Simulation summary

formula, space group, theory, remark, mixing energy relative to Cd2HgZnSe4 and Cd2HgZnS4 in the Pmm2 structure [meV atom⁻¹]
Cd2HgS3SeZn, "Pmm2, No. 25", optB88-vdW, doubtful: it includes the strain energy of another functional's geometry, 6.319